Simulation summary

Mo1 O5 W1 (Cmcm) / GGA-PBEsol / theoretical E_gap: 0.00 eV
WSSe (P-6m2), -3% biaxial strain in the (0001) plane / LDA+SOC / conduction-band effective mass: 0.40 m0
MnZnSe2 (P3m1) / revPBE / total magnetic moment per atom: 1.25 μ_B/atom
Al1 Cd1 Te4 Tl1 (I-4) / WC (remark: doubtful: it includes the strain energy of another functional's geometry) / formation energy from the elements: -0.27 eV atom⁻¹